Relaxed structures from a DFT study of a P vacancy near the interface of HfO2 on In-terminated InP(001)

They can include metastable forms and reference structures, such as a clean host or a free molecule. Learned potentials proposed many of the starting structures, and made any amorphous part.

A periodic cell (H2Hf40In48O91P39, charge -1), relaxed in r2SCAN:
220
Lattice="11.8136 0 0 0 11.8136 0 -0.8021 0.7051 27.9106" pbc="T T T"
O 1.327 1.591 0.225
In 9.16 5.607 0.182
H 9.59 10.462 0.237
In 11.7 8.865 0.3
In 5.255 9.263 0.254
In 8.771 0.165 0.607
In 11.564 3.142 0.774
In 2.711 0.1 1.184
P 7.166 4.506 1.487
P 3.98 7.557 1.647
P 1.342 4.846 1.703
P 10.078 7.484 1.681
P 6.931 10.548 1.739
P 4.27 1.921 1.86
P 10.042 1.696 2.14
P 1.034 10.362 2.132
In 5.629 6.059 2.977
In 8.488 9.023 3.098
In 5.579 0.199 3.308
In 8.439 3.208 3.345
In 2.627 3.334 3.319
In 11.576 6.075 3.295
In 2.62 8.821 3.463
In 11.517 0.257 3.61
P 6.997 7.558 4.573
P 4.251 4.706 4.69
P 9.967 4.68 4.739
P 9.984 10.39 4.73
P 4.043 10.541 4.748
P 7.085 1.615 4.779
P 1.149 1.921 4.946
P 1.23 7.313 5.005
In 8.446 6.148 6.146
In 5.572 9.031 6.145
In 2.601 0.251 6.243
In 5.613 3.139 6.17
In 11.503 8.961 6.23
In 8.567 11.916 6.214
In 11.393 3.483 6.57
In 2.789 5.755 6.563
P 9.986 1.611 7.682
P 4.121 1.717 7.66
P 7.043 4.627 7.691
P 9.969 7.524 7.655
P 4.16 7.599 7.709
P 7.078 10.448 7.655
P 1.122 10.53 7.675
In 2.682 3.598 8.725
In 11.394 5.679 8.765
In 5.568 11.961 9.049
In 8.476 3.058 9.14
In 2.546 8.977 9.141
In 11.523 0.234 9.192
In 5.617 6.14 9.214
In 8.587 9.021 9.175
P 1.248 1.938 10.387
P 1 7.359 10.427
P 4.061 10.539 10.515
P 7.018 1.553 10.598
P 9.96 4.552 10.57
P 4.035 4.696 10.642
P 7.117 7.583 10.682
P 10.103 10.448 10.662
In 2.627 0.345 11.863
In 5.486 3.076 11.943
In -0.239 3.241 12.032
In 5.551 9.11 11.998
In 8.566 6.007 12.102
In 2.466 6.137 12.13
In 8.548 11.891 12.052
In -0.326 8.823 12.152
P 1.301 10.551 13.342
P 10.027 1.679 13.394
P 6.965 4.503 13.422
P 4.059 7.712 13.489
P 4.098 1.648 13.57
P 7.022 10.487 13.565
P 0.926 4.776 13.731
P 9.993 7.327 13.713
In 11.368 11.82 14.641
In 2.799 3.458 14.728
In 5.588 6.141 14.744
In 8.324 2.886 14.808
In 8.393 8.87 14.969
In 2.937 9.434 14.994
In 5.746 12.124 15.032
O 10.171 10.172 15.159
O 3.973 5.085 15.591
In 11.024 5.991 15.749
O 7.211 1.494 15.911
O 9.489 4.307 15.868
O 7.06 7.171 15.86
O 4.452 10.638 15.997
H 2.07 8.978 16.409
O -0.413 7.925 16.731
O -0.202 11.814 16.725
O 2.505 3.098 16.794
Hf 10.703 9.85 17.033
O 0.952 5.642 17.123
O 8.6 9.035 17.137
Hf 3.132 5.128 17.427
O 5.049 1.163 17.599
O 6.985 3.62 17.688
Hf 8.918 4.084 17.765
O 2.982 7.144 17.829
Hf 7.173 7.402 17.844
O 6.804 11.239 17.777
O 9.104 2.041 17.893
O 10.258 5.749 17.906
Hf 4.82 10.864 17.93
O -0.03 2.804 17.961
Hf 7.093 1.52 18.133
Hf 3.376 2.025 18.23
Hf 0.962 7.542 18.227
O 5.444 6.31 18.348
O 5.811 8.807 18.256
O 0.597 9.541 18.322
O 9.741 11.119 18.301
Hf 10.921 1.064 18.354
O 4.383 3.859 18.352
O 2.917 11.789 18.411
Hf 0.066 4.541 18.787
O 7.832 5.606 18.912
Hf 8.093 10.175 19.016
O 2.032 4.883 19.21
Hf 5.978 4.566 19.438
Hf 4.234 7.674 19.412
O 8.49 7.98 19.384
O 3.976 9.783 19.522
O 9.916 4.142 19.588
O 0.437 11.888 19.6
Hf 1.862 10.435 19.668
O 6.291 2.59 19.836
O -0.229 6.86 19.878
O 7.713 12.275 19.886
Hf 9.509 6.326 19.989
O 2.135 8.18 19.952
O 3.061 2.477 20.148
O 10.39 1.491 20.502
O 4.145 5.62 20.509
O 6.791 9.819 20.622
O 9.488 10.14 20.6
O 4.995 12.116 20.67
O 0.306 4.056 20.777
Hf 2.311 4.311 21.165
O 0.536 9.894 21.34
Hf 10.95 11.477 21.25
Hf 6.759 1.406 21.398
O 4.841 8.005 21.373
Hf 4.965 10.223 21.427
Hf 10.237 3.288 21.462
O 6.491 5.002 21.476
O 2.826 11.088 21.489
O 9.298 5.223 21.713
Hf 0.978 7.792 21.724
Hf 3.376 1.263 21.759
O 8.237 2.741 22.044
Hf 8.205 9.902 22.12
O 1.977 2.689 22.322
Hf 5.011 6.139 22.331
O 1.815 5.977 22.37
O 5.002 2.107 22.525
O 8.205 7.981 22.499
O 6.716 11.412 22.606
O 0.436 12.27 22.609
O 9.676 11.21 22.842
O -0.472 7.721 22.956
O 2.287 8.752 22.987
O 3.92 4.536 23.074
O -0.616 3.383 23.241
Hf 7.864 4.619 23.158
Hf 1.626 10.686 23.262
O 4.62 10.18 23.415
O 2.737 0.751 23.75
Hf 0.757 2.068 23.912
O 6.522 6.068 23.851
O 4.029 6.806 24.134
O 6.554 3.281 24.327
O 9.093 5.95 24.303
O 8.04 9.849 24.262
O -0.058 10.024 24.303
Hf 4.606 3.008 24.408
Hf 2.22 5.67 24.423
Hf 8.049 7.75 24.484
O 8.96 3.446 24.591
Hf 6.245 10.883 24.614
O 10.836 0.91 24.743
O 2.186 3.59 24.694
O 0.179 5.904 24.817
O 6 8.475 24.777
Hf 3.73 8.807 24.798
Hf 9.883 10.802 24.818
O 5.226 0.907 24.933
Hf -0.112 8.049 24.928
O 2.451 10.371 25.12
Hf 10.423 4.674 25.195
O 1.964 7.603 25.304
O 7.952 12.028 25.276
O 9.794 8.576 25.389
Hf 7.806 2.147 25.605
Hf 5.5 6.553 25.72
Hf 3.398 12.09 25.78
O 1.429 1.225 25.899
O -0.076 3.232 25.866
O 4.961 4.622 25.948
O 4.824 10.436 26.098
O 3.718 2.38 26.395
O 7.359 6.87 26.387
Hf -0.624 1.207 26.642
Hf 1.851 3.258 26.69
O 2.22 5.223 26.692
O 4.189 7.782 26.657
O 10.695 11.074 26.764
O 9.389 2.005 26.95
O 9.819 5.052 27.14
O 0.196 8.234 27.086
O 6.734 2.261 27.301
In 1.972 7.158 27.539
O 3.106 11.584 27.745
In 5.119 3.481 27.82

A periodic cell (H2Hf40In48O91P39, net moment 1 μB), relaxed in r2SCAN:
220
Lattice="11.8136 0 0 0 11.8136 0 -0.8021 0.7051 27.9106" pbc="T T T"
O 1.346 1.572 0.234
In 9.163 5.579 0.178
In 5.266 9.225 0.233
In 11.694 8.824 0.271
H 9.647 10.454 0.298
In 8.782 0.149 0.608
In 11.559 3.107 0.743
In 2.732 0.085 1.169
P 7.195 4.479 1.528
P 4.009 7.521 1.65
P 1.339 4.824 1.674
P 10.079 7.452 1.678
P 6.946 10.51 1.728
P 4.313 1.893 1.845
P 10.042 1.683 2.146
P 1.067 10.301 2.068
In 5.648 6.034 2.997
In 8.489 8.981 3.088
In 2.662 3.319 3.244
In 5.616 0.177 3.297
In 11.58 6.041 3.271
In 8.484 3.199 3.393
In 2.656 8.811 3.425
In 11.511 0.142 3.499
P 7.055 7.495 4.605
P 1.25 1.732 4.75
P 4.209 4.698 4.704
P 9.964 10.373 4.724
P 4.101 10.487 4.736
P 7.074 1.623 4.799
P 10.081 4.617 4.819
P 1.198 7.358 4.949
In 5.61 8.982 6.144
In 2.664 0.197 6.208
In 5.574 3.137 6.179
In 8.499 6.065 6.178
In 11.527 9.005 6.215
In 8.563 11.916 6.206
In 11.611 3.159 6.38
In 2.706 5.85 6.478
P 9.963 7.581 7.649
P 10.015 1.593 7.678
P 4.041 1.764 7.666
P 7.015 4.631 7.695
P 4.136 7.591 7.711
P 7.045 10.479 7.658
P 1.125 10.56 7.675
In 2.388 3.549 8.656
In 5.554 12.04 9.043
In 8.505 3.093 9.077
In 2.613 9.08 9.117
In 5.557 6.114 9.228
In 8.527 9.066 9.193
In 11.497 12.02 9.232
In 11.263 6.292 9.35
P 1.201 1.898 10.44
P 4.103 10.591 10.538
P 7.04 1.619 10.573
P 9.977 4.554 10.593
P 3.906 4.658 10.554
P 1.133 7.617 10.655
P 7.087 7.567 10.671
P 10.069 10.448 10.703
In 2.641 0.359 11.898
In 5.439 3.113 11.888
In 5.565 9.122 12.016
In -0.223 3.243 12.089
In 8.538 6.027 12.133
In 8.517 11.93 12.059
In 2.518 6.116 12.201
In 11.457 8.963 12.337
P 9.991 1.717 13.405
P 6.919 4.521 13.4
P 1.312 10.641 13.434
P 4.075 7.737 13.516
P 4.121 1.676 13.565
P 7.018 10.512 13.581
P 9.978 7.341 13.739
P 0.93 4.791 13.761
In 2.808 3.459 14.744
In 11.343 11.9 14.692
In 8.283 2.926 14.816
In 5.592 6.162 14.778
In 8.391 8.902 14.994
In 2.94 9.445 15.033
In 5.737 12.142 15.06
O 10.192 10.195 15.156
O 3.974 5.093 15.594
In 11.006 6.01 15.785
O 7.212 1.51 15.914
O 9.461 4.331 15.869
O 7.074 7.183 15.871
O 4.455 10.643 16.011
H 2.066 8.954 16.428
O -0.411 7.942 16.736
O 2.505 3.099 16.8
O -0.19 11.837 16.752
Hf 10.718 9.87 17.041
O 0.952 5.655 17.131
O 8.613 9.05 17.145
Hf 3.133 5.131 17.437
O 5.055 1.168 17.588
O 6.989 3.63 17.692
Hf 8.92 4.09 17.779
O 2.991 7.144 17.835
O 6.812 11.248 17.778
O 9.103 2.05 17.904
O 10.255 5.756 17.908
Hf 7.183 7.406 17.861
Hf 4.83 10.868 17.947
O -0.046 2.826 17.958
Hf 7.097 1.528 18.142
Hf 3.386 2.028 18.235
Hf 0.971 7.553 18.231
O 5.82 8.814 18.261
O 0.602 9.552 18.326
O 9.75 11.133 18.306
Hf 10.921 1.084 18.382
O 4.39 3.864 18.351
O 5.456 6.315 18.355
O 2.929 11.793 18.42
Hf 0.068 4.557 18.8
O 7.838 5.609 18.932
Hf 8.103 10.186 19.02
O 2.039 4.878 19.214
Hf 5.98 4.57 19.448
Hf 4.244 7.676 19.419
O 8.498 7.987 19.389
O 3.983 9.783 19.529
O 9.922 4.157 19.602
O 0.448 11.898 19.61
Hf 1.87 10.442 19.676
O 6.297 2.591 19.84
O -0.222 6.856 19.877
O 7.722 12.277 19.888
Hf 9.51 6.333 20.012
O 2.141 8.184 19.952
O 3.077 2.48 20.153
O 10.398 1.497 20.512
O 4.157 5.615 20.512
O 6.801 9.819 20.624
O 9.5 10.141 20.601
O 5.006 12.114 20.666
O 0.314 4.057 20.786
Hf 2.32 4.306 21.169
O 0.546 9.894 21.345
Hf 10.959 11.477 21.258
Hf 6.769 1.404 21.404
O 4.851 8.002 21.378
Hf 4.976 10.222 21.43
Hf 10.247 3.295 21.474
O 6.498 4.998 21.487
O 2.837 11.089 21.494
O 9.307 5.223 21.73
Hf 0.992 7.79 21.724
Hf 3.388 1.261 21.763
O 8.245 2.741 22.048
Hf 8.217 9.895 22.119
O 1.985 2.684 22.323
Hf 5.019 6.134 22.337
O 1.832 5.977 22.369
O 5.015 2.103 22.53
O 8.221 7.971 22.497
O 6.728 11.409 22.608
O 0.445 12.268 22.615
O 9.682 11.21 22.843
O -0.465 7.71 22.948
O 2.299 8.749 22.987
O 3.93 4.531 23.085
Hf 7.868 4.611 23.168
O -0.602 3.389 23.256
Hf 1.635 10.683 23.265
O 4.629 10.179 23.415
O 2.749 0.75 23.754
Hf 0.771 2.062 23.917
O 6.53 6.063 23.86
O 4.04 6.8 24.141
O 6.567 3.272 24.342
O 9.098 5.941 24.314
O 8.052 9.841 24.259
O -0.049 10.013 24.3
Hf 4.622 2.997 24.414
Hf 2.232 5.662 24.42
Hf 8.058 7.743 24.485
O 8.974 3.431 24.59
Hf 6.259 10.877 24.613
O 10.847 0.905 24.747
O 2.192 3.581 24.698
O 0.193 5.894 24.812
O 6.01 8.47 24.776
Hf 3.74 8.804 24.79
Hf 9.893 10.79 24.816
O 5.241 0.901 24.934
Hf -0.103 8.036 24.92
O 2.461 10.366 25.121
Hf 10.439 4.66 25.182
O 1.974 7.597 25.299
O 7.967 12.015 25.291
O 9.805 8.569 25.392
Hf 7.828 2.136 25.612
Hf 5.508 6.551 25.724
Hf 3.414 12.082 25.779
O 1.442 1.216 25.903
O -0.068 3.226 25.888
O 4.985 4.619 25.972
O 4.838 10.429 26.092
O 3.732 2.372 26.395
O 7.362 6.872 26.397
Hf -0.604 1.184 26.643
Hf 1.864 3.252 26.691
O 2.242 5.215 26.691
O 4.197 7.791 26.664
O 10.702 11.056 26.759
O 9.411 1.992 26.966
O 9.815 5.032 27.134
O 0.202 8.197 27.078
O 6.753 2.245 27.308
In 1.991 7.149 27.525
O 3.13 11.562 27.743
In 5.144 3.468 27.823

A periodic cell (H2Hf40In48O91P39, net moment 1 μB), relaxed in r2SCAN:
220
Lattice="11.8136 0 0 0 11.8136 0 -0.8021 0.7051 27.9106" pbc="T T T"
H 9.511 10.465 0.132
O 1.342 1.585 0.233
In 9.141 5.586 0.178
In 11.682 8.802 0.239
In 5.264 9.237 0.233
In 8.717 0.137 0.614
In 11.493 3.064 0.712
In 2.726 0.108 1.156
P 7.178 4.472 1.525
P 1.293 4.799 1.631
P 4.006 7.529 1.651
P 10.044 7.475 1.658
P 6.91 10.511 1.775
P 4.315 1.897 1.857
P 1.037 10.324 2.007
P 9.991 1.652 2.157
In 5.669 6.051 2.982
In 8.465 8.982 3.119
In 2.599 3.296 3.202
In 11.525 6.005 3.209
In 5.59 0.187 3.34
In 8.444 3.185 3.409
In 2.648 8.899 3.359
In 11.481 0.111 3.492
P 7.056 7.48 4.639
P 1.247 1.68 4.704
P 4.209 4.647 4.655
P 10.06 4.604 4.792
P 1.092 7.473 4.817
P 9.932 10.373 4.752
P 4.086 10.493 4.778
P 7.026 1.641 4.851
In 2.894 6.266 6.054
In 2.644 0.219 6.246
In 8.556 6.08 6.212
In 5.641 9.01 6.169
In 8.549 11.937 6.237
In 5.537 3.147 6.268
In -0.157 3.164 6.32
In 11.453 9.004 6.287
P 10.043 1.615 7.664
P 3.932 1.84 7.742
P 7.045 4.625 7.706
P 10.103 7.426 7.746
P 1.118 10.548 7.689
P 7.071 10.463 7.705
P 4.139 7.604 7.755
In 2.188 3.54 8.934
In 5.526 0.248 9.045
In 8.555 3.099 9.116
In -0.065 5.893 9.126
In 5.56 6.051 9.239
In 8.597 8.959 9.189
In 2.56 9.067 9.185
In 11.463 11.992 9.234
P 4.106 10.581 10.539
P 7.045 1.615 10.563
P 1.128 1.801 10.566
P 10.045 4.591 10.554
P 3.91 4.651 10.612
P 7.073 7.542 10.66
P 1.109 7.585 10.674
P 10.055 10.418 10.705
In 5.465 3.102 11.912
In 2.651 0.304 11.957
In 5.57 9.107 12.015
In -0.294 3.244 12.133
In 8.582 6.018 12.086
In 8.506 11.91 12.05
In 2.523 6.153 12.231
In 11.457 8.93 12.324
P 9.962 1.686 13.428
P 6.955 4.524 13.389
P 4.098 7.737 13.547
P 1.306 10.595 13.468
P 4.131 1.667 13.577
P 7.018 10.497 13.581
P 9.973 7.332 13.737
P 0.929 4.787 13.772
In 2.807 3.454 14.744
In 11.344 11.884 14.693
In 8.276 2.921 14.828
In 5.615 6.143 14.775
In 8.393 8.888 14.995
In 2.948 9.428 15.063
In 5.745 12.129 15.06
O 10.181 10.189 15.165
O 3.988 5.082 15.593
In 11.02 6.002 15.773
O 7.205 1.504 15.926
O 9.47 4.324 15.871
O 7.086 7.171 15.88
O 4.461 10.643 16.022
H 2.095 8.949 16.478
O -0.403 7.941 16.73
O 2.51 3.097 16.801
O -0.195 11.83 16.756
Hf 10.711 9.864 17.046
O 0.962 5.656 17.133
O 8.612 9.049 17.152
Hf 3.142 5.128 17.432
O 5.057 1.167 17.605
O 6.995 3.63 17.692
Hf 8.928 4.09 17.777
O 3 7.137 17.842
O 6.816 11.247 17.785
O 9.106 2.048 17.906
O 10.264 5.756 17.907
Hf 7.189 7.406 17.865
O -0.044 2.824 17.956
Hf 4.834 10.871 17.955
Hf 7.1 1.528 18.145
Hf 3.387 2.029 18.239
Hf 0.979 7.557 18.223
O 5.824 8.813 18.269
O 0.594 9.553 18.335
O 9.752 11.13 18.319
Hf 10.923 1.083 18.378
O 4.397 3.862 18.351
O 5.463 6.315 18.358
O 2.926 11.794 18.422
Hf 0.076 4.556 18.795
O 7.846 5.609 18.93
Hf 8.104 10.185 19.026
O 2.049 4.863 19.209
Hf 5.987 4.57 19.444
Hf 4.249 7.677 19.419
O 8.505 7.986 19.397
O 3.985 9.785 19.534
O 9.928 4.157 19.601
O 0.448 11.903 19.615
Hf 1.869 10.446 19.674
O 6.301 2.594 19.843
O -0.211 6.859 19.874
O 2.145 8.189 19.949
O 7.725 12.277 19.895
Hf 9.522 6.333 20.003
O 3.084 2.481 20.158
O 10.397 1.5 20.514
O 4.158 5.618 20.513
O 6.799 9.822 20.63
O 9.497 10.138 20.612
O 5.007 12.117 20.67
O 0.318 4.061 20.784
Hf 2.323 4.306 21.163
O 0.545 9.899 21.346
Hf 10.955 11.479 21.255
Hf 6.774 1.411 21.406
O 4.851 8.005 21.382
Hf 4.973 10.226 21.43
Hf 10.249 3.298 21.471
O 6.502 5.005 21.485
O 2.834 11.096 21.493
O 9.312 5.232 21.729
Hf 0.994 7.796 21.714
Hf 3.392 1.265 21.766
O 8.246 2.751 22.044
Hf 8.21 9.903 22.127
O 1.986 2.685 22.322
Hf 5.02 6.138 22.334
O 1.833 5.983 22.361
O 5.019 2.109 22.534
O 8.207 7.982 22.512
O 6.727 11.419 22.611
O 0.436 12.271 22.616
O 9.678 11.215 22.846
O -0.466 7.717 22.939
O 2.305 8.758 22.979
O 3.929 4.534 23.086
O -0.595 3.395 23.25
Hf 7.871 4.623 23.159
Hf 1.63 10.689 23.261
O 4.63 10.194 23.417
O 2.738 0.75 23.753
Hf 0.769 2.068 23.911
O 6.526 6.063 23.863
O 4.035 6.801 24.137
O 9.095 5.956 24.317
O 8.042 9.854 24.276
O -0.053 10.021 24.303
Hf 4.631 3.004 24.416
O 6.577 3.275 24.351
Hf 2.23 5.665 24.404
Hf 8.048 7.753 24.494
O 8.987 3.444 24.57
Hf 6.254 10.904 24.615
O 2.188 3.587 24.695
O 10.84 0.914 24.75
O 0.192 5.898 24.804
O 5.995 8.468 24.774
Hf 3.74 8.81 24.775
Hf 9.886 10.801 24.815
O 5.221 0.909 24.932
Hf -0.108 8.04 24.905
O 2.46 10.368 25.12
Hf 10.437 4.675 25.181
O 1.969 7.604 25.279
O 7.968 12.053 25.267
O 9.803 8.577 25.397
Hf 7.857 2.164 25.622
Hf 5.497 6.554 25.719
Hf 3.403 12.088 25.777
O 1.436 1.222 25.906
O -0.07 3.239 25.887
O 4.985 4.619 25.969
O 4.84 10.44 26.097
O 3.722 2.381 26.401
O 7.346 6.882 26.399
Hf -0.599 1.187 26.642
Hf 1.854 3.27 26.686
O 2.249 5.227 26.686
O 4.179 7.794 26.662
O 10.68 11.066 26.767
O 9.439 2.046 26.98
O 9.785 5.042 27.126
O 0.208 8.187 27.067
O 6.749 2.252 27.306
In 2.013 7.166 27.499
O 3.123 11.567 27.744
In 5.129 3.466 27.817

A periodic cell (H2Hf40In48O91P39, charge +1), relaxed in r2SCAN:
220
Lattice="11.8136 0 0 0 11.8136 0 -0.8021 0.7051 27.9106" pbc="T T T"
O 1.359 1.591 0.233
In 9.169 5.583 0.16
In 5.279 9.237 0.22
In 11.688 8.827 0.256
H 9.709 10.474 0.39
In 8.811 0.17 0.618
In 11.554 3.105 0.704
In 2.751 0.119 1.146
P 7.244 4.464 1.554
P 1.34 4.827 1.649
P 4.029 7.528 1.641
P 10.075 7.457 1.669
P 6.96 10.526 1.719
P 4.337 1.905 1.862
P 1.057 10.36 2.028
P 10.058 1.711 2.163
In 5.715 6.059 2.943
In 8.504 9.002 3.077
In 2.635 3.312 3.209
In 11.562 6.012 3.225
In 5.649 0.195 3.298
In 2.678 8.909 3.332
In 11.523 0.173 3.509
In 8.539 3.217 3.452
P 4.27 4.658 4.631
P 7.087 7.499 4.605
P 9.964 10.405 4.724
P 4.135 10.495 4.734
P 1.28 1.742 4.771
P 7.079 1.652 4.827
P 1.125 7.496 4.817
P 10.171 4.617 4.897
In 2.973 6.305 5.984
In 5.678 9.024 6.139
In 2.693 0.19 6.207
In 8.604 0.157 6.216
In 5.58 3.141 6.236
In 8.536 6.076 6.182
In 11.498 9.061 6.249
In -0.037 3.201 6.473
P 10.086 1.64 7.691
P 4.033 1.754 7.695
P 7.046 4.633 7.697
P 4.166 7.624 7.731
P 9.98 7.58 7.668
P 7.088 10.507 7.67
P 1.133 10.578 7.683
In 2.24 3.311 8.806
In 8.523 3.085 9.095
In 2.576 9.082 9.14
In 5.556 12.026 9.059
In 5.54 6.046 9.223
In 8.511 9.034 9.21
In 11.458 11.971 9.263
In 11.27 6.271 9.366
P 3.836 4.614 10.508
P 4.108 10.562 10.54
P 7.04 1.612 10.572
P 1.136 1.765 10.576
P 9.978 4.546 10.612
P 7.05 7.529 10.66
P 1.125 7.608 10.668
P 10.037 10.411 10.727
In 5.406 3.091 11.871
In 5.557 9.091 12.029
In 2.652 12.085 11.97
In -0.258 3.229 12.142
In 8.514 6.01 12.139
In 8.497 11.914 12.077
In 2.504 6.094 12.204
In 11.435 8.936 12.366
P 9.959 1.7 13.427
P 6.886 4.501 13.384
P 4.063 7.706 13.52
P 1.293 10.584 13.479
P 4.116 1.659 13.571
P 6.998 10.494 13.586
P 9.951 7.319 13.745
P 0.924 4.782 13.771
In 11.327 11.888 14.698
In 8.252 2.924 14.826
In 2.796 3.441 14.753
In 5.585 6.142 14.789
In 8.376 8.892 15.003
In 2.936 9.4 15.064
In 5.726 12.126 15.077
O 10.176 10.182 15.154
O 3.962 5.075 15.592
In 10.989 6.005 15.797
O 7.199 1.497 15.917
O 9.436 4.33 15.864
O 7.063 7.172 15.872
O 4.445 10.623 16.012
H 2.079 8.929 16.474
O -0.417 7.938 16.729
O 2.491 3.085 16.802
O -0.202 11.827 16.753
Hf 10.705 9.864 17.044
O 0.941 5.65 17.13
O 8.601 9.04 17.147
Hf 3.124 5.122 17.439
O 5.044 1.157 17.58
O 6.979 3.624 17.687
Hf 8.91 4.083 17.78
O 2.984 7.13 17.841
O 6.801 11.24 17.779
O 9.089 2.043 17.904
O -0.073 2.828 17.948
O 10.243 5.751 17.903
Hf 7.174 7.398 17.864
Hf 4.82 10.857 17.95
Hf 7.086 1.521 18.144
Hf 3.379 2.019 18.236
Hf 0.963 7.55 18.228
O 4.383 3.854 18.348
O 5.809 8.805 18.264
O 0.584 9.547 18.33
O 9.737 11.129 18.304
Hf 10.908 1.081 18.381
O 5.447 6.307 18.353
O 2.92 11.785 18.419
Hf 0.056 4.553 18.798
O 7.829 5.603 18.934
Hf 8.093 10.181 19.022
O 2.03 4.863 19.208
Hf 5.972 4.563 19.447
Hf 4.236 7.669 19.419
O 8.486 7.982 19.393
O 3.974 9.777 19.533
O 9.911 4.157 19.605
O 0.437 11.897 19.608
Hf 1.858 10.441 19.674
O 6.288 2.586 19.839
O -0.23 6.85 19.873
O 2.131 8.182 19.948
O 7.715 12.271 19.888
Hf 9.501 6.33 20.014
O 3.072 2.475 20.153
O 10.389 1.498 20.511
O 4.149 5.606 20.512
O 6.793 9.818 20.628
O 9.494 10.139 20.602
O 5.001 12.111 20.668
O 0.306 4.052 20.785
Hf 2.312 4.301 21.162
O 0.538 9.896 21.346
Hf 10.951 11.478 21.256
Hf 6.767 1.402 21.404
O 4.844 7.997 21.378
Hf 4.966 10.219 21.427
Hf 10.24 3.294 21.473
O 6.493 4.995 21.488
O 2.826 11.093 21.49
O 9.302 5.223 21.735
Hf 0.985 7.793 21.719
Hf 3.386 1.261 21.762
O 8.238 2.742 22.049
Hf 8.211 9.896 22.119
O 1.979 2.684 22.322
Hf 5.015 6.132 22.334
O 1.829 5.978 22.36
O 5.013 2.105 22.532
O 8.216 7.972 22.499
O 6.73 11.415 22.612
O 0.436 12.271 22.615
O 9.674 11.216 22.843
O -0.47 7.713 22.947
O 2.299 8.754 22.978
O 3.927 4.533 23.096
Hf 7.86 4.611 23.166
O -0.606 3.401 23.262
Hf 1.628 10.686 23.26
O 4.625 10.189 23.412
O 2.742 0.753 23.753
Hf 0.767 2.064 23.911
O 6.523 6.063 23.862
O 4.037 6.802 24.138
O 9.09 5.942 24.315
O 8.052 9.843 24.261
O -0.055 10.016 24.298
Hf 4.624 2.995 24.411
O 6.564 3.273 24.353
Hf 2.229 5.667 24.402
Hf 8.054 7.745 24.483
O 8.971 3.427 24.587
Hf 6.26 10.88 24.611
O 10.839 0.914 24.75
O 2.181 3.587 24.692
O 0.194 5.898 24.805
O 6.004 8.478 24.772
Hf 3.738 8.81 24.774
Hf 9.888 10.794 24.812
O 5.236 0.904 24.935
Hf -0.11 8.038 24.914
O 2.458 10.369 25.118
Hf 10.443 4.66 25.155
O 1.97 7.604 25.282
O 7.966 12.015 25.308
O 9.802 8.568 25.4
Hf 7.832 2.139 25.617
Hf 5.502 6.554 25.717
Hf 3.411 12.085 25.771
O 1.439 1.22 25.902
O -0.076 3.233 25.898
O 4.997 4.625 25.998
O 4.836 10.434 26.088
O 3.728 2.379 26.399
O 7.35 6.884 26.4
Hf -0.595 1.182 26.64
Hf 1.863 3.27 26.678
O 2.248 5.228 26.689
O 4.186 7.797 26.66
O 10.696 11.058 26.754
O 9.419 1.997 26.986
O 9.813 5.039 27.118
O 0.216 8.207 27.081
O 6.766 2.252 27.32
In 2.021 7.175 27.491
O 3.137 11.568 27.742
In 5.15 3.465 27.823
